Simulation summary

* At2Br, sheet: PBEsol electron affinity 4.70 eV
* LaNiO2 in P4/mmm, Cr substituting for Ni, 1 in 8: r2SCAN cell parameter a 3.957 Å, lattice parameter c 3.374 Å, ⟨dNN⟩ (dopant site, 4-fold coordination) 1.956 Å, relative change in mean atomic volume 0.529 %
* ZrTiO4 in I41md, (110) surface, 7.1 Å film: HSE06 electron affinity 4.22 eV
* Zr3Li in I4/mmm, Hf at the Li position (HfLi), 1 in 8: PBEsol substitution energy E_sub -0.61 eV
* AlB2-type CrB2 in P6/mmm, (11-20) surface, 5.9 Å film: PBEsol surface energy 2.76 J/m²
* stannite ZnCu2SiTe4 in I-42m, Zr at the Cu position (ZrCu), 1 in 10: SOGGA (remark: doubtful) total spin moment ms of the cell 0.239 μ_B, maximum local spin moment 0.063 μ_B
* ordered Hf0.5Zr0.5Sb0.5As0.5 in P-3m1, (11-20) face, 9.7 Å film: HSE06 (remark: doubtful: it includes the strain energy of another functional's geometry) surface energy 1.51 J/m²
* AgScSrSSe2 in Cmcm, (110) face, 7.7 Å film: HISS computed energy gap 3.04 eV